DFT results

At the HSE level, Al replacing Ga near the interface of an amorphous Al₂O₃ layer on amorphous InGaZnO₄ (a-InGaZnO₄ side, 1.1 Å from interface 1, site with 4 O nearest neighbors) (remark: one site in one model; shallow levels aren't counted) shows a lowest-formation-energy charge state with the Fermi level at the valence band edge of amorphous InGaZnO₄ of 1 e and a most stable charge state when EF lies at the CBM of a-InGaZnO₄ of 0.00 e.
According to transition-state theory on HSE06-D3(BJ)//r2SCAN+rVV10, the reaction N-SiH2Cl* + H → N-SiH2* + HCl (ligand's removal by a hydrogen atom; following N-H* + SiH2Cl2 → N-SiH2Cl* + HCl; the grafted Si is bonded to one NH of the surface) on β-Si₃N₄(0001) surface with 6.0 NH₂/nm² and 6.0 NH/nm² (periodic surface cell, 1.50 nm²) (remark: not checked against measurements; a lower path may exist) has a common logarithm of the barrier-crossing frequency per free site, in s⁻¹, from the gas at 1 Torr and 100 °C of -4.2, a common logarithm of the barrier-crossing frequency per free site, in s⁻¹, from the gas at 1 Torr and 200 °C of -2.1, a common logarithm of the barrier-crossing frequency per free site, in s⁻¹, from the gas at 1 Torr and 300 °C of -0.8 and a common logarithm of the barrier-crossing frequency per free site, in s⁻¹, from the gas at 1 Torr and 400 °C of 0.1.
According to DD-PBE0, interstitial H in amorphous Sn-Zn oxide (Sn:Zn = 2:1) (remark: a learned potential made the glass; not checked against measurements; in r2SCAN it would probably ionise first at most sites; a larger cell would probably lower r2SCAN's barrier at some sites) has a site-to-site standard deviation of the lowest H hopping barrier, metal-to-metal hops, q = -1 of 0.32 eV.
At the r2SCAN on HSE06 geometries level, C_B–O_N in cubic BN (charge +1, spin 1/2, about C3v symmetry, nucleus: O with 3 B at 1.53 Å, part of the defect, 2.16 Å from the atom with the most spin) (remark: in a test radical the isotropic part was over 25% off the all-electron value) shows an isotropic ¹⁷O HFCC of -111 MHz and an electron–nuclear dipolar coupling constant T for ¹⁷O (A∥ = A_iso + 2T) of -13.4 MHz.
At the HISS level, Bi_La in hexagonal La₂O₃ (μ_tot(q = +2) = 0 μB, μ_tot(q = +1) = 1 μB) (remark: one charge is never the lowest (negative U); one vibration describes it poorly; such values missed their lab check) shows a Huang–Rhys factor for lattice relaxation after the charge-state change +1 → +2, evaluated in charge state +2 of 71, an effective phonon frequency ħΩ for charge state +2 in the +2/+1 configuration coordinate diagram of 29 meV, a Huang–Rhys factor for lattice relaxation after the charge-state change +2 → +1, evaluated in charge state +1 of 51, an effective phonon frequency ħΩ for charge state +1 in the +2/+1 configuration coordinate diagram of 33 meV and an emission FWHM at 0 K for electron capture in charge state +2 of 0.43 eV.
According to r²SCAN, cleavage on the (10-10) plane of Mg (P63/mmc) (cut between atomic planes 1.83 Å apart) has a rigid decohesion energy at an opening of 0.15 Å of 0.029 J m⁻², a rigid decohesion energy at an opening of 0.3 Å of 0.103 J m⁻², a rigid decohesion energy at an opening of 0.45 Å of 0.206 J m⁻², a rigid decohesion energy at an opening of 0.6 Å of 0.323 J m⁻², a rigid decohesion energy at an opening of 0.7 Å of 0.405 J m⁻² and a rigid decohesion energy at an opening of 0.8 Å of 0.487 J m⁻².
At the r²SCAN level, the 13 O atoms (those within 4 Å of the defect) at an O vacancy holding one H (charge -1; as H on metal; the missing O was bonded to 1 In and 2 Ga; nearest metals Ga at 1.8 Å, Ga at 2.0 Å, In at 2.4 Å, Ga at 2.8 Å and In at 3.1 Å) in amorphous In-Ga oxide (In:Ga = 2:1) (remark: not checked against measurements; a learned potential made the glass; it may ionize in a larger cell; metals trap two of the electrons, and in HSE06 such forms are almost never as stable as charge +1; without the cell's charged background, about 0.2 eV higher per unit of positive charge) shows a mean initial-state ΔEB(O 1s) relative to the same atoms with no defect of -0.12 eV.
At the rev-vdW-DF2 level, interstitial nitrogen beneath the stepped Ru(101̄5) surface (adsorbate density 4.9 N nm⁻² (5/cell), lowest-energy subsurface position of the weakest-bound atom for depths down to 2.15 Å, remaining adsorbates on the surface) (remark: this method missed its lab check on pure metals) shows an energy with respect to surface-adsorbed N of 1.27 eV.
At the r2SCAN on r2SCAN+rVV10 geometries level, the adsorbed product of the step Sn(NMe2)4 → Sn(NMe2)3* + NMe2* on bare monoclinic HfO2(-111) (coverage 0.76 per nm²) (remark: the product may have lower forms) shows a vacuum level (VL) shift due to the adsorbate, referenced to the adsorbate-free surface of -0.98 eV.
At the r2SCAN+rVV10 level, ZrO₂:Al (12.5 cat%) in the monoclinic P21/c phase with compensating V_O on 3.12% of sites (epitaxially strained to the (001) plane of the polar phase at 0% biaxial strain, in its own lowest-energy orientation, single Zr₂₈Al₄O₆₂ SQS) (remark: not checked against measurements) shows a shortest edge length of the pseudo-cubic unit cell of 5.027 angstrom, an intermediate pseudocubic lattice parameter of 5.242 angstrom and a largest pseudocubic lattice parameter of 5.243 angstrom.
According to B3LYP-D4/C-PCM, the first transition state for Zr–O bond cleavage in Zr(OH)₃-OZr(OH)₃ (ZrO₂ cluster model) by HF in water (no further explicit waters, etchant at 1 mol/L, a path on which the metal first binds the new group; at this point: Zr-F forms and H transfer) has a Zr-O bond distance (bond to the leaving group) of 1.983 angstrom, a magnitude of the imaginary vibrational frequency of 74 cm-1, an incipient Zr–F bond length of 3.141 angstrom and an angle of the bond being formed to the leaving-group bond of 82 °.
At the r²SCAN level, an As dangling bond backed by two Ga and one As, near the Al<sub>2</sub>O<sub>3</sub>/As-terminated GaAs(001) interface (1.6 Å into the GaAs from interface 2, the lower As-terminated (001) face of GaAs against Al2O3, total charge +1, reaction: As-H + H on an anion → bare As + H2) (remark: one path at one site in one model; the bonds that change differ from those named; an end point may not be fully relaxed; more than one step, with one saddle converged; not checked against measurements) shows an activation energy of the forward reaction of 0.65 eV.
According to r2SCAN+rVV10, Hf₀.₅Zr₀.₅O₂ in the polar orthorhombic Pca2_1 phase (epitaxially strained to the (011) plane of the polar phase at -2% biaxial strain, in its own lowest-energy orientation, single Hf₁₆Zr₁₆O₆₄ SQS) has a mean Bader charge on Hf atoms of 2.73 e, a mean Bader charge on Zr atoms of 2.69 e and a mean Bader charge on O atoms of -1.35 e.
At the RPBE//rev-vdW-DF2 level, the reaction acac* + NH3* → Hacac* + NH2* on Ir(100) (Hacac: acetylacetone (enol), acac: acetylacetonate) (remark: not checked against measurements) shows a ΔrE for separately adsorbed species of -0.02 eV.
According to r²SCAN, an O atom (bonded to 2 In, 1 Ga and 1 Zn; 2.75 Å from the defect) at an O vacancy holding two H (charge 0; as two H on metals; the missing O was bonded to 1 In and 3 Zn; nearest metals Zn at 1.8 Å, In at 1.9 Å, Zn at 2.0 Å, Zn at 3.2 Å and Zn at 3.2 Å) in low-density amorphous InGaZnO₄ (4.75 g/cm³) (remark: not checked against measurements; a learned potential made the glass; includes a lasting rearrangement of the glass; with the core hole its sign may differ) has an initial-state contribution to the O 1s binding energy shift from the average over O atoms in the defect-free film of 0.24 eV and a change in the atom's initial-state O 1s binding energy on introducing the defect of -0.10 eV.
At the r2SCAN on HSE06 geometries level, Si_Al–Zr_Al in AlN (charge +1, spin 1/2, about C1 symmetry, nucleus: N with 3 Al at 1.86 to 1.88 Å and 1 Zr at 2.20 Å, 2.2 Å from the atom with the most spin) (remark: in a test radical the isotropic part was over 25% off the all-electron value) shows an isotropic ¹⁴N hfcc of -0.08 MHz and a ¹⁴N dipolar HFCC A_dip (A∥ = A_iso + 2A_dip) of 1.48 MHz.
According to HSE, an O vacancy with added N near the interface of monoclinic HfO2(001) on amorphous SiO2 (0.7 Å into the monoclinic HfO2 from interface 1) (remark: one site in one model) has a net spin moment, q = 0 of 1 Bohr magnetons, a shortest bond distance from the N atom, to a neighbouring Si, charge state 0 of 1.954 angstrom, a q_IAO(N), charge state 0 of -0.69 e and a largest atomic Hirshfeld spin population, on N, charge state 0 of 0.72 Bohr magnetons.
According to r2SCAN+rVV10, the band of the rock of CH3 bonded to Al (5 modes per cell) at the reacting site after the step O-SiMe3* + Al2Me6 → O-Al2Me5* + SiMe4 (earlier: SiMe3(NMe2) binds at O-H and loses NMe2 as HNMe2) on α-cristobalite SiO₂(101) surface with 4.9 single silanol groups per nm² (supercell cross-section 1.6 nm²) (remark: such values missed their lab check in r2SCAN+rVV10; the product may have lower forms; less sure, as it couples to atoms that were held) has an ω_harm (intensity-weighted mean) of 619 cm-1 and a vibrational wavenumber in the harmonic approximation with hydrogen exchanged for deuterium of 491 cm-1.
At the PBE0-D3(BJ)//ωB97X-D3(BJ) level, the reactant complex of the gas-phase oxidative addition PtCl2(CO) + H2S → PtH(SH)Cl2(CO) (singlet) (remark: not checked against measurements) shows a H − H(separated reactants) at 298 K of -144.4 kJ mol⁻¹.
According to r²SCAN, a Zn atom (bonded to 5 O and 1 H; to 5 O without the defect; 2.07 Å from the defect) at an O vacancy holding two H (charge +2; as one H on metal and a hydroxyl; the missing O was bonded to 2 Ga and 2 Zn; nearest metals Zn at 1.5 Å, Ga at 1.9 Å, Zn at 2.2 Å, Ga at 2.3 Å and Ga at 3.3 Å) in amorphous phase of In-Ga-Zn-O with 1:3:2 cation stoichiometry (remark: not checked against measurements; a learned potential made the glass; without the cell's charged background, about 0.2 eV higher per unit of positive charge; with the core hole its sign may differ) has an initial-state contribution to the Zn 1s binding energy shift from the average over Zn atoms in the defect-free film of -0.10 eV and a change in the atom's initial-state Zn 1s binding energy on introducing the defect of -0.40 eV.
At the r2SCAN+rVV10 level, P42/nmc tetragonal HfO₂ containing 3.12% aluminum and 3.12% phosphorus on the metal sites (zero external stress, random alloy modelled by one Hf₃₀AlPO₆₄ SQS) (remark: not checked against measurements; the tetragonal cell is distorted, and is tetragonal only on average) shows a K_VRH of 219 GPa and a shear modulus G (VRH) of 53 GPa.
According to r²SCAN, an O vacancy with added H and OH near the interface of SiO2 on the polar faces of 4H-SiC (0.7 Å into a-SiO₂ from interface 2, SiO₂/4H-SiC(0001̄) (C face)) (remark: one site in one model; a lower structure may be missing; its depth differs with its charge; not checked against measurements) has a passivation reaction energy (negative if exothermic) exchanging atoms with H2 molecules and O2 molecules (Fermi level at mid-gap of 4H-SiC) of -5.50 eV and a passivation reaction energy (negative if exothermic) from H2O (Fermi level at mid-gap of 4H-SiC) of -3.02 eV.
At the r2SCAN+rVV10 level, the reaction Si-O + H2 → Si-H + H-O of one molecule with one Si-O bond in amorphous-phase Zn₂SiO₄ (for a representative 1.61 Å bond between the Si under attack (bound to 4 O) and the leaving-group O (bound to 1 Si and 2 Zn, at 118° and 148° to the bond)) (remark: a learned potential made the glass) shows a calculated electronic gap of the cell at k = 0 before the gas molecule enters of 2.74 eV and a calculated Eg (supercell, Γ, pre-reaction complex) of 2.77 eV.
According to r2SCAN+rVV10, ZrCp(NMe2)3 adsorbed on Si0.5Ge0.5(100), with OH on each dimer's Si and H on its Ge, on alternate sides of the row (intact molecule, surface coverage 0.82 nm^-2) (remark: one random arrangement of the alloy; at best metastable, as a reacted form is lower in r2SCAN+rVV10) has a net charge of the adsorbed species by Bader partitioning of -0.03 e and an adsorbate-induced shift of the vacuum level of -0.63 eV.